Calculations on Ti3N (R-3c) with r2SCAN yield an electron–phonon coupling constant λ of 0.56, a percentage of the electron-phonon coupling constant λ from the three lowest branches of 20 %, a critical temperature for superconductivity of 3.6 K, an anisotropic superconducting transition temperature of 3.9 K, a McMillan Tc of 4.0 K and a critical temperature Tc estimated with the Allen–Dynes equation of 4.1 K. Calculations on LuCuO2 (R-3m) with r2SCAN yield an average phonon frequency of the Lu atoms of 128 cm-1, an average phonon frequency of the Cu atoms of 158 cm-1 and an average phonon frequency of the O atoms of 450 cm-1. With r2SCAN, we obtain for BaGa2Ge2O8 (P2_1/c) (600 K) a lattice heat conductivity of 1.4 W/(m·K), a κL (isotopically pure) of 1.4 W/(m·K), a κL at 100 nm grain size of 1.2 W/(m·K), a phononic thermal diffusivity of 0.57 mm²/s, a volumetric heat capacity at constant volume of 2.39 MJ/(m³ K) and a specific-heat-weighted anharmonic phonon linewidth in percent of frequency of 5.0. Calculations on AlCrSbO6 (P42nm) (at 600 K) with r2SCAN+U yield a 50% thermal conductivity accumulation frequency at 100 nm grain size of 122 cm-1 and a 90% thermal conductivity accumulation frequency at 100 nm grain size of 355 cm-1. With r2SCAN, we obtain for TaZn2 (P6_3/mmc) a mean CLTE (1000 K) of 11.0 ×10⁻⁶ K⁻¹ and a mean CLTE (1300 K) of 11.1 ×10⁻⁶ K⁻¹. With HSE06 + SOC, we obtain for n-type conduction in RhAsS4 (C2/m) a thermoelectric power at 600 K and a carrier density of 1e+18 cm⁻³ of -649 uV/K, a thermoelectric power at 600 K and a carrier density of 1e+19 cm⁻³ of -452 uV/K, a thermoelectric power at 600 K and a carrier density of 1e+20 cm⁻³ of -273 uV/K and a thermoelectric power at 600 K and a carrier density of 1e+21 cm⁻³ of -148 uV/K. With r2SCAN, we obtain for MnPt4 (I4/m) an average phonon frequency of the Mn atoms of 182 cm-1 and an average phonon frequency of the Pt atoms of 113 cm-1. Calculations on Pb2B2O5 (P1) with r2SCAN yield a wavenumber of the most intense infrared band of 1336 cm-1, an integrated IR intensity (strongest peak) of 987 km/mol, a total integrated IR intensity of 8915 km/mol and a frequency of the highest polar LO mode of 1381 cm-1.